Calculated properties

Task: estimate the DFT (PBEsol) result for the (100) surface of BaFe2PAs (I4mm) (3.8 Å film) (remark: doubtful).
Answer: ionisation energy 4.38 eV

Task: estimate the hybrid DFT (HSE06) result for a (001) thin film of rubidium calcium hydride Rb2CaH4 (ca. 15 Å thick).
Answer: ionisation energy 4.76 eV

Q: What does rSCAN give for a sheet of In4BrCl3?
A: The ionisation energy is 5.28 eV.

Q: What does MS2 give for an isolated sheet of hafnium zirconium tin sulfide HfZrSn2S8 (Pm, monoclinic) (1-layer)?
A: The ionisation energy is 6.91 eV.

Q: What does DFT (r2SCAN) give for a (010) slab of tantalum oxide Ta2O5 (Cmmm, orthorhombic) (slab thickness = 19.5 Å)?
A: The ionisation energy is 5.87 eV.

Q: What does HSE06+D3(BJ)-ATM give for the (11-20) surface of In4GaP5 (R3m) (6.1 Å film)?
A: The ionisation energy is 5.67 eV.

Q: What does PW91 give for the corundum-type In2S3 (10-11) surface (slab thickness = 5.5 Å)?
A: The ionisation energy is 6.15 eV.

Task: estimate the DFT (PBE) result for a sheet of As4SeS5.
Answer: ionisation energy 5.91 eV

Task: estimate the DFT (PBEsol) result for a (001) thin film of strontium palladium oxide Sr2PdO3 (ca. 13 Å thick).
Answer: ionisation energy 2.86 eV

Q: What does DFT-LDA give for the monoclinic HfO2 (001) surface (P21/c, monoclinic) (slab thickness = 10.3 Å)?
A: The ionisation energy is 7.44 eV.

Task: estimate the r2SCAN+rVV10 result for an isolated sheet of tin platinum selenide SnPt2Se6 (C2/m, monoclinic) (1-layer).
Answer: ionisation energy 5.74 eV

Q: What does DFT (PBEsol) give for the chalcopyrite MgSnAs2 (110) surface (slab thickness = 8.6 Å)?
A: The ionisation energy is 5.18 eV.

Q: What does PBE+D3(BJ) give for an isolated sheet of BiSbS3 (R3m, rhombohedral) (number of layers: 2) (remark: doubtful)?
A: The ionisation energy is 5.79 eV.

Task: estimate the DFT (PBE) result for the InGaPAs (11-20) surface (R3m, rhombohedral) (slab thickness = 8.3 Å).
Answer: ionisation energy 5.12 eV

Task: estimate the DFT (r2SCAN) result for an isolated sheet of GeSb2Te4 (R3m, rhombohedral) (1-layer) (remark: doubtful).
Answer: ionisation energy 5.21 eV

Task: estimate the DFT-LDA result for a sheet of Hf3Zr2S9Se (Cm) (1 layer).
Answer: ionisation energy 6.31 eV

Q: What does DFT (PBE) give for a (001) slab of low cristobalite (SiO2) (slab thickness = 8.8 Å)?
A: The ionisation energy is 8.13 eV.
In experiments on SiO2 (amorphous), the ionisation energy is 9.4 eV.

Q: What does DFT (PBE) give for the Al3PAs2 (11-20) surface (P3m1, trigonal) (slab thickness = 9.9 Å)?
A: The ionisation energy is 5.43 eV.

Q: What does rSCAN give for an isolated sheet of As2Te3?
A: The ionisation energy is 4.89 eV.

Task: estimate the TPSS result for the rocksalt PbTe (001) surface (Fm-3m, cubic) (slab thickness = 16.1 Å).
Answer: ionisation energy 4.51 eV
As measured, PbTe (Fm-3m) has an ionisation energy of 5 eV (sum of gap and electron affinity).

Q: What does DFT (PBE) give for a (010) slab of hafnium tin oxide HfSnO4 (P21/c, monoclinic) (slab thickness = 4.8 Å)?
A: The ionisation energy is 7.57 eV.

Q: What does DFT (r2SCAN) give for an isolated sheet of indium gallium selenide In5GaSe6 (remark: doubtful)?
A: The ionisation energy is 6.24 eV.

Q: What does r2SCAN+D3(BJ)-ATM give for the HfSiO4 (010) surface (Cmmm, orthorhombic) (slab thickness = 9.8 Å)?
A: The ionisation energy is 7.03 eV.

Task: estimate the HSE06@PBE result for the Li2HOI (001) surface (Pnma, orthorhombic) (slab thickness = 9.7 Å).
Answer: ionisation energy 6.48 eV

Task: estimate the DFT (PBEsol) result for the MgZnSSe (11-20) surface (P3m1, trigonal) (slab thickness = 8.0 Å).
Answer: ionisation energy 6.13 eV

Q: What does DFT-LDA give for a sheet of Hf2ZrSe6 (C2/m) (1 layer)?
A: The ionisation energy is 5.68 eV.

Q: What does DFT (PBE) give for the anatase-type ZrO2 (001) surface (slab thickness = 13.5 Å)?
A: The ionisation energy is 5.92 eV.

Task: estimate the HSE06+D3(BJ) result for the antifluorite Mg2Ge (111) surface (slab thickness = 7.3 Å).
Answer: ionisation energy 3.61 eV

Q: What does DFT (PBEsol) give for the (10-10) surface of wurtzite CdSe (P63mc) (18.6 Å film)?
A: The ionisation energy is 5.68 eV.
Experimentally, CdSe (wurtzite, P63mc) has an ionisation energy of 6.62 eV (photothreshold).

Q: What does DFT (r2SCAN) give for a (11-20) slab of strontium zinc nitride SrZn2N2 (P-3m1, trigonal) (slab thickness = 7.1 Å)?
A: The ionisation energy is 3.44 eV.

Task: estimate the HSE06@PBE result for the rutile SnO2 (100) surface (slab thickness = 4.8 Å).
Answer: ionisation energy 9.35 eV
In experiments on SnO2 (P42/mnm), the ionisation energy is 8.6 eV.

Q: What does DFT (PBE) give for a (11-20) slab of lead cadmium telluride PbCdTe2 (R-3m, rhombohedral) (slab thickness = 11.2 Å)?
A: The ionisation energy is 4.61 eV.